Computed values

With MVS, we obtain for the AlPd2LaMg(100) surface (P4/nmm) (6.4 Å film) an E_vac − EF of 3.6 eV. Calculations on the Al5CuPtCo(110) surface (P4mm) (6.0 Å film) with DFT-r2SCAN yield an E_vac − EF of 4.7 eV. Calculations on the La6CSb2(111) surface (Fm-3m) (17.3 Å film) with DFT-PBEsol yield an E_vac − EF of 2.9 eV. With BEEF-vdW, we obtain for the Zn2BaSb2(100) surface (P4/nmm) (10.1 Å film) an E_vac − EF of 3.8 eV. With DFT (LDA), we obtain for the In2AsSb(010) surface (C2/m) (10.1 Å film) an E_vac − EF of 4.6 eV. Calculations on the Sn6Au3Ni2Co(100) surface (C2/m) (6.3 Å film) with DFT-r2SCAN yield an E_vac − EF of 4.6 eV. Calculations on the Ga2Ca4N(101) surface (I4_1/amd) (9.3 Å film) with WC yield an E_vac − EF of 1.4 eV. Calculations on a (111)-cut slab of Pb3Yb (about 8 Å thick, with Sn for the outermost Pb) with HISS yield an E_vac − EF of 3.8 eV. With DFT-PBEsol, we obtain for the (010) surface of RuPSe (P21/c) (8.9 Å film) an E_vac − EF of 4.8 eV. Calculations on the GaPt2YGe(100) surface (P4/nmm) (8.3 Å film) with DFT-r2SCAN yield an E_vac − EF of 4.2 eV. Calculations on a (110)-cut slab of RhMnTe (about 11 Å thick (on the ordered crystal's own axes), with Fe for the outermost Mn) with DFT-HSE06 yield an E_vac − EF of 4.4 eV. With DFT-PBEsol, we obtain for a (100)-cut slab of CuBaGe3 (about 9 Å thick (on the ordered crystal's own axes)) an E_vac − EF of 3.6 eV. Calculations on the PdRhTi4(101) surface (P4/mmm) (11.6 Å film) with DFT (LDA) yield an E_vac − EF of 3.0 eV. With HSEsol, we obtain for the Al5Ni2CoRu2(110) surface (P4mm) (6.2 Å film) an E_vac − EF of 5.0 eV. Calculations on the ZnSc2N(001) surface (Cmcm) (6.6 Å film) with DFT-HSE06 yield an E_vac − EF of 3.4 eV. With DFT-r2SCAN, we obtain for the CuAu(110) surface (Pm-3m) (4.3 Å film) an E_vac − EF of 5.0 eV. Calculations on the Ga5PtRh4(101) surface (P4/mmm) (8.6 Å film) with DFT-PBEsol yield an E_vac − EF of 4.2 eV. With DFT-r2SCAN, we obtain for the Pd6Ba2GeAs(11-20) surface (R-3m) (6.7 Å film) an E_vac − EF of 3.8 eV. With DFT (LDA), we obtain for the Co3Ir2(110) surface (I4/mmm) (7.5 Å film) an E_vac − EF of 5.0 eV. Calculations on an ultrathin sheet of W2Se3Te with DFT-PBEsol (remark: doubtful) yield an E_vac − EF of 4.9 eV. Calculations on the CaBaF2(10-10) surface (R-3m) (5.0 Å film) with DFT-r2SCAN (remark: doubtful) yield an E_vac − EF of 2.6 eV. Calculations on the AuCr4GeC2(11-20) surface (P-6m2) (7.2 Å film) with DFT-PBEsol yield an E_vac − EF of 4.4 eV. Calculations on a (0001)-cut slab of Zn6AgAu8 (about 11 Å thick (on the ordered crystal's own axes), with Pd for the outermost Au) with DFT-r2SCAN (remark: doubtful: the k-mesh, or the interpolation on it, may be too coarse) yield an E_vac − EF of 4.7 eV. Calculations on the InPt2Sc2(101) surface (P4/mbm) (12.1 Å film) with DFT-PBEsol yield an E_vac − EF of 3.6 eV. Calculations on a (001)-cut slab of In2Zr (about 14 Å thick, with Zn for the outermost In) with DFT-r2SCAN yield an E_vac − EF of 3.8 eV. With DFT-r2SCAN, we obtain for the CoFeMn2(100) surface (I-4m2) (5.2 Å film) (remark: doubtful) an E_vac − EF of 4.5 eV. Calculations on the Zn2Ag2MgSr(11-20) surface (P-3m1) (9.0 Å film) with DFT-HSE06 yield an E_vac − EF of 3.5 eV. With DFT-r2SCAN, we obtain for the PtIrBa6(11-20) surface (R-3) (11.4 Å film) an E_vac − EF of 2.2 eV. With r2SCAN+SOC, we obtain for the GaTaHfC(11-20) surface (P-3m1) (7.9 Å film) an E_vac − EF of 3.5 eV. Calculations on the (001) surface of MgRuO4 (P2/c) (7.6 Å film) with AM05 yield an E_vac − EF of 5.5 eV. Calculations on the InAuHf(11-20) surface (P-6m2) (9.3 Å film) with DFT-PBEsol yield an E_vac − EF of 4.5 eV. With DFT-r2SCAN, we obtain for the ZnRh2Y2(100) surface (Immm) (10.2 Å film) an E_vac − EF of 3.4 eV.